DFT results

Nb-Pt compound NbPt2 [Immm, No. 71], (100) surface plane, 7.0 Å thin film | r2SCAN meta-GGA | electron work function: 4.58 eV
Fe4P2O11 [P-1, No. 2] | r2SCAN meta-GGA (remark: not the ground state) | net magnetization: 1.18 μ_B/atom
Pt-Cu-Zn compound PtCu3Zn4 [Pmma, No. 51], gallium atom occupying a zinc lattice site (site 2 of 2), 1-in-16 replacement | SevenNet-l3i5 (machine-learned potential) | substitution energy: -0.02 eV
Pt-Au compound Pt5Au4 [I4/mmm, No. 139] | DFT-LDA (remark: doubtful: it includes the strain energy of another functional's geometry) | formation enthalpy: 0.09 eV per atom
CsInVCl6 [P312] | r2SCAN meta-GGA (remark: not the ground state) | highest spin magnetic moment among all atomic sites: 2.575 Bohr magnetons
YAsO4 (yttrium arsenate) [P6222, No. 180] | HSE06 hybrid DFT | formation enthalpy: -2.36 eV per atom
CaF2 (calcium fluoride) [Fm-3m, No. 225], bismuth atom occupying a calcium lattice site, 1-in-8 replacement | DFT-LDA (remark: doubtful: it includes the strain energy of another functional's geometry) | substitution energy: 8.24 eV
ScZr2InN [P4/mmm], neutral Sc vacancy, 30-atom cell | r2SCAN meta-GGA | DOS near EF (about ±0.4 eV): 0.577 states/eV per atom
Ag7AuGe2Sb [Cm, No. 8] | HSE06 hybrid DFT | atomic volume: 18.4 Å^3/atom
Rb2ScSbTe4 [P2/m, No. 10] | mBEEF | atomic volume: 36.5 Å^3/atom
LaZnRhGe2 (lanthanum zinc rhodium germanide) [I-4m2, No. 119] | r2SCAN+SOC | formation enthalpy: -0.73 eV per atom
Be-Ni-Zn compound Be6NiZn [R-3m, No. 166], gallium atom occupying a beryllium lattice site (next to 10 Be, 1 Ni and 3 Zn), 1-in-24 replacement | PET-OMat-S (machine-learned potential) | substitution energy: 0.88 eV
NaNiO2 [Pmmn], (100) surface, 5.6 Å film | r2SCAN meta-GGA | VBM depth below vacuum: 4.22 eV
cubic BaZrO3 [Pm-3m], P substituting for O, 4.17% P | DFT-LDA | computed largest energy gap near the Fermi level: 1.335 eV | computed energy separation between the highest filled and lowest empty states: 0.031 eV [experiment: undoped BaZrO3 (cubic perovskite, Pm-3m): band gap = 5.33 eV]
ordered SrCuSi1.75Ge0.25 [Cm, No. 8] | HSE06 hybrid DFT | computed energy gap: 0.00 eV
Y2PdGe (yttrium palladium germanide) [Amm2, No. 38] | r2SCAN meta-GGA | atomic volume: 22.9 Å^3/atom
Ru-Co compound Ru2Co3 [P3m1, No. 156], palladium atom occupying a cobalt lattice site (site 4 of 6), with 16.7% palladium | DFT-LDA | DOS near EF (about ±0.4 eV): 1.097 states/eV per atom | spin polarisation of the electronic states near the Fermi level: -18.08 % | total spin moment ms of the cell: 7.165 Bohr magnetons | highest spin magnetic moment among all atomic sites: 1.744 Bohr magnetons
ordered Rb0.8K0.2F [I4/mmm, No. 139], (100) surface plane, 5.9 Å thin film | r2SCAN meta-GGA | VBM depth below vacuum: 5.55 eV
SiTe (silicon monotelluride) [Cmc21, No. 36], 2D sheet, number of layers: 1 | DFT-LDA | VBM depth below vacuum: 4.63 eV
Y-Au-Ga compound Y3Au2Ga [P4/mmm, No. 123] | PET-OMat-S (machine-learned potential) | single-crystal elastic constant C44: 36.72 GPa | Poisson's ratio νH in the Hill approximation: 0.320 | longitudinal sound speed in the polycrystalline material: 3.631 km/s | vt (polycrystal): 1.867 km/s | Debye temperature derived from elastic moduli: 218.2 K
RbCl2 (rubidium chloride) [I4/mmm, No. 139], selenium atom occupying a chlorine lattice site (6-fold site), 1-in-20 replacement | r2SCAN meta-GGA | total spin moment ms of the cell: 1 Bohr magnetons | highest spin magnetic moment among all atomic sites: 0.398 Bohr magnetons
V-Mo-Ru compound V6MoRu [P4/mmm, No. 123], titanium atom occupying a vanadium lattice site (site 1 of 3), 1-in-24 replacement | DFT (PBEsol) | substitution energy: 0.31 eV
LaTi2Rh2 [I4/mmm], (100) surface, 6.4 Å film | r2SCAN meta-GGA | surface energy: 1.71 J m-2
La2Ni4GeP3 [Cmm2, No. 35], selenium atom occupying a phosphorus lattice site (site 3 of 3), 1-in-9 replacement | r2SCAN meta-GGA | substitution energy: 0.30 eV